formula & symmetry & system & functional & remark & result \\
\hline
Si & - & pair made of substitutional Au and substitutional S (AuSi–SSi), total magnetic moment 1 μB for q = 0 and 0 μB for q = -1 & HSE06 hybrid DFT & such barriers missed their lab check, and real ones can be far lower & classical electron capture barrier at charge 0 from the configuration coordinate diagram 0.00 eV; Marcus electron-capture barrier, q = 0 0.00 eV; Marcus barrier height for hole trapping at the defect with charge -1 1.28 eV \\
CuAu-I ordered In0.5Ga0.5As & - & antisite As on the Ga sublattice (AsGa), total magnetic moment 1 μB for q = +1 and 0 μB for q = 0 & HSE06 hybrid DFT & such barriers missed their lab check, and real ones can be far lower & classical electron capture barrier at charge +1 from the configuration coordinate diagram 0.01 eV; Marcus electron-capture barrier, q = +1 0.01 eV; classical barrier to hole trapping by the defect in charge state 0, from configuration-coordinate curves 0.42 eV; Marcus barrier height for hole trapping at the defect with charge 0 0.39 eV \\
MgO & - & Pd substituting for Mg (PdMg), total magnetic moment 1 μB for q = +1 and 2 μB for q = 0 & r2SCAN meta-GGA & the carrier changes its orbital on the way; such barriers missed their lab check, and real ones can be far lower & classical electron capture barrier at charge +1 from the configuration coordinate diagram 1.10 eV; Marcus electron-capture barrier, q = +1 1.43 eV; Marcus barrier height for hole trapping at the defect with charge 0 0.02 eV \\
m-ZrO2 & - & Ni substituting for Zr (NiZr), total magnetic moment 1 μB for q = +1 and 2 μB for q = 0 & r2SCAN meta-GGA & the same atoms are lower as another defect; the spin is unsure; a lower electronic state was found; the host also self-traps holes; such barriers missed their lab check, and real ones can be far lower & classical barrier to hole trapping by the defect in charge state 0, from configuration-coordinate curves 0.02 eV; Marcus barrier height for hole trapping at the defect with charge 0 0.02 eV \\
alpha-Al2O3 & R-3c & Cl on O's site, net spin 1 μB at charge 0 and 0 μB at charge -1 & HSE06 hybrid DFT & one charge is never the lowest (negative U); from an extrapolated curve; such barriers missed their lab check, and real ones can be far lower & classical electron capture barrier at charge 0 from the configuration coordinate diagram 0.10 eV; Marcus electron-capture barrier, q = 0 0.11 eV \\
hexagonal La2O3 & P-3m1 & Ge on La's site, net spin 1 μB at charge 0 and 0 μB at charge -1, in a metastable form at charge 0 & r2SCAN meta-GGA & one charge is never the lowest (negative U); the host also self-traps holes; from an extrapolated curve; such barriers missed their lab check, and real ones can be far lower & classical barrier to hole trapping by the defect in charge state -1, from configuration-coordinate curves 0.11 eV \\
ZnO & - & Cu substituting for Zn (CuZn), total magnetic moment 2 μB for q = +1 and 1 μB for q = 0 & DD-r2SCAN & from an extrapolated curve; such barriers missed their lab check, and real ones can be far lower & classical electron capture barrier at charge +1 from the configuration coordinate diagram 1.18 eV; Marcus electron-capture barrier, q = +1 1.34 eV; classical barrier to hole trapping by the defect in charge state 0, from configuration-coordinate curves 0.01 eV; Marcus barrier height for hole trapping at the defect with charge 0 0.02 eV \\
AlN & - & As substituting for Al (AsAl), total magnetic moment 1 μB for q = +1 and 0 μB for q = 0 & HISS & one charge is never the lowest (negative U); one vibration describes it poorly; such barriers missed their lab check, and real ones can be far lower & classical barrier to hole trapping by the defect in charge state 0, from configuration-coordinate curves 1.59 eV; Marcus barrier height for hole trapping at the defect with charge 0 0.52 eV \\
GaP & - & Ti substituting for Ga (TiGa), total magnetic moment 0 μB for q = +1 and 1 μB for q = 0 & HSE06 hybrid DFT & such barriers missed their lab check, and real ones can be far lower & classical barrier to hole trapping by the defect in charge state 0, from configuration-coordinate curves 0.29 eV; Marcus barrier height for hole trapping at the defect with charge 0 0.27 eV \\
rutile SnO2 & P42/mnm, #136 & Hg substituting for Sn (HgSn), total magnetic moment 1 μB for q = +1 and 2 μB for q = 0 & r2SCAN meta-GGA & one charge would lose its carrier to a band; the carrier changes its orbital on the way; such barriers missed their lab check, and real ones can be far lower & classical electron capture barrier at charge +1 from the configuration coordinate diagram 0.27 eV \\
cubic Y2O3 & Ia-3 & Cu on Y's site, on the Y site with 6 O neighbours at a mean 2.28 Å, net spin 1 μB at charge +1 and 2 μB at charge 0, in a metastable form at charge +1 & DD-r2SCAN & may be a broken-symmetry spin state; the carrier changes its orbital on the way; the host also self-traps holes; from an extrapolated curve; such barriers missed their lab check, and real ones can be far lower & classical barrier to hole trapping by the defect in charge state 0, from configuration-coordinate curves 0.00 eV \\
4H-SiC & - & pair made of N substituting for C and a C vacancy defect (NC–VC), hexagonal and quasi-cubic C sites, net spin 0 μB at charge +1 and 1 μB at charge 0, metastable configuration at charge 0 & HISS & from an extrapolated curve; such barriers missed their lab check, and real ones can be far lower & classical electron capture barrier at charge +1 from the configuration coordinate diagram 0.14 eV \\
bixbyite In2O3 & Ia-3 & Ir on In's site, on the In site with 6 O neighbours at a mean 2.18 Å, net spin 2 μB at charge +2 and 1 μB at charge +1 & HSE06 hybrid DFT & from an extrapolated curve; such barriers missed their lab check, and real ones can be far lower & classical electron capture barrier at charge +2 from the configuration coordinate diagram 0.12 eV \\
Ge & - & pair made of substitutional As and substitutional P (AsGe–PGe), total magnetic moment 0 μB for q = +2 and 1 μB for q = +1 & r2SCAN meta-GGA & the pair isn't bound at some charges; from an extrapolated curve; such barriers missed their lab check, and real ones can be far lower & classical electron capture barrier at charge +2 from the configuration coordinate diagram 0.14 eV; Marcus electron-capture barrier, q = +2 0.05 eV; classical barrier to hole trapping by the defect in charge state +1, from configuration-coordinate curves 0.05 eV; Marcus barrier height for hole trapping at the defect with charge +1 0.05 eV \\
monoclinic HfO2 & P21/c, #14 & pair made of Al substituting for Hf and Al substituting for Hf (AlHf–AlHf), total magnetic moment 1 μB for q = +1 and 0 μB for q = 0 & HISS & the same atoms are lower as another defect; such barriers missed their lab check, and real ones can be far lower & classical electron capture barrier at charge +1 from the configuration coordinate diagram 2.20 eV; Marcus electron-capture barrier, q = +1 2.03 eV \\
GaAs & - & pair made of antisite As on the Ga sublattice and an interstitial H atom (As_Ga–H_i), overall spin moment 0 μB when the defect charge is +1, 1 μB when it is 0, metastable arrangement when it is +1 & HISS & one charge is never the lowest (negative U); from an extrapolated curve; such barriers missed their lab check, and real ones can be far lower & classical electron capture barrier at charge +1 from the configuration coordinate diagram 0.88 eV \\